Simulation summary

transition-state theory on rev-vdW-DF2//r2SCAN+rVV10 run on clean W(110), reaction HfCl4 → HfCl3* + Cl* at a full inhibitor layer of butanethiol (bound by BuSH → C4H9S* + ½ H2; 6.1 per nm²), less one molecule per cell,, 1.48 nm² cell, gas at 10 Pa (remark: not checked against measurements; from a constrained structure, not a true saddle; the inhibitors move aside, over an unknown barrier; the reference layer relaxed to a lower form; the top may be a constrained point on the way into the layer; the top of the way in, as none of the reaction's own was located; with estimated vibrations) finished: log10 of the first-order rate constant for reaction of the adsorbed species, in s⁻¹, at 250 °C = 0.9
rev-vdW-DF2//r2SCAN+rVV10 run on clean Cu(111), reaction Ta(NtBu)(NMe2)3 → C10H26N4Ta* + H* (by C-H scission; Ta(NtBu)(NMe2)3 = (tert-butylimido)tris(dimethylamido)tantalum), 1.48 nm² cell (remark: r2SCAN+rVV10 missed its lab check on barriers) finished: E_TS − E_IS, with the adsorbed state as initial state (IS) = 0.96 eV, saddle-point energy relative to the isolated reactants = -0.44 eV